First-principles data

AgScSeS (space group R3m) by r²SCAN -> powder d 20.7 pm/V, largest d with pump and harmonic polarised alike 29.9 pm/V, Miller ratio 0.060 pm/V
SrSnTeO6 (space group P312) by r²SCAN -> powder d 0.34 pm/V, largest d with pump and harmonic polarised alike 0.50 pm/V, Miller ratio 0.031 pm/V